DFT results

We ran PET-MAD-S 1.6 (machine-learned potential) on ScInSi<sub>2</sub>O<sub>7</sub> [No. 74] (-3% biaxial strain in the (001) plane) and found that its E(ε) − E(0) is 30.61 meV per atom and its avg. in-plane stress (+ = tension) is -18.33 GPa.
We ran r²SCAN on Cd₄SeTeS₂ [Amm2] (under biaxial strain of -1.6% in the (100) plane) and found that its cell volume per atom is 28.1 Å³ per atom.
We ran GGA-PBEsol on HgB<sub>2</sub>GeO<sub>6</sub> [No. 148] (-0.75% biaxial strain in the (11-20) plane) and found that its cell volume per atom is 10.0 Å³ per atom.
When K2HfHF5 [Amm2] (at 16 GPa) is calculated with r²SCAN, the cell volume per atom is 11.1 Å³ per atom.